Calculated properties

Task: estimate the r2SCAN+rVV10 result for K3Sc3US8 [R-3m].
Answer: splitting between the top valence band and the next same-spin band 0.03 eV

Q: What does r2SCAN+rVV10 give for Na2HgAuBr6 [P1]?
A: The splitting between the top valence band and the next same-spin band is 0.99 eV.

Q: What does DFT (r2SCAN) give for TlCrP2S7 [C2]?
A: The splitting between the top valence band and the next same-spin band is 0.05 eV.

Q: What does r2SCAN+U+rVV10 give for C10H22CoN4O16P4 [P-1]?
A: The splitting between the top valence band and the next same-spin band is 0.19 eV and the energy offset to the valence-band maximum of the other spin channel is 0.42 eV.